DFT results

r2SCAN with HSE06 band edges run on magnesium cadmium zinc oxide (Mg6CdZnO8) (P4/mmm, No. 123), Li-on-Zn substitution, in the growth environment that most promotes this defect finished: defect formation energy at mid-gap = -0.96 eV